F6PbRb3 (P21/c) by r²SCAN → formation energy from the elements -2.7 eV atom⁻¹
TlBr2 (Pnna) by r2SCAN+rVV10 → effective hole mass along the crystallographic c axis 1.4 m_0, m*_h,a 4.9 m_0, b-axis hole effective mass 9.3 m_0
BaCrWO6 (C2) by r2SCAN+U shifted to the HSE06 gap → refractive index in the long-wavelength limit 2.08, ion-clamped dielectric constant 4.33, index of refraction n for 589 nm light 2.19, optical anisotropy Δn in the long-wavelength limit 0.213, birefringence (λ = 589 nm) 0.297, absorption threshold for vertical transitions at α = 1 μm⁻¹ 2.74 eV
Bi3LaO12Ti3 (Pc) by r²SCAN → volume per atom 13 Å³/atom
GaLaNiRhSb (P4/nmm) by r²SCAN → V_zz at the La nucleus -1.50 ×10²¹ V/m², lanthanum electric field gradient (EFG) asymmetry parameter 0.00, La quadrupolar coupling constant C_Q (absolute value) 7.49 MHz, frequency of the uppermost La NQR line 1.60 MHz, V_zz at the Ni nucleus 0.55 ×10²¹ V/m², nickel electric field gradient (EFG) asymmetry parameter 0.00
CLa6Te5 (C2/m) by r2SCAN+rVV10 → C46 19.0 GPa
MgZn2-type BaMg2 by r²SCAN → reflectance (λ = 450 nm) 57 %, reflectance (λ = 550 nm) 59 %, reflectance (λ = 633 nm) 67 %, reflectance (λ = 650 nm) 69 %
B2C2Mo3Zr (Amm2) by r²SCAN → C11 526 GPa, C12 188 GPa, C13 148 GPa, C22 518 GPa, C23 149 GPa, C33 599 GPa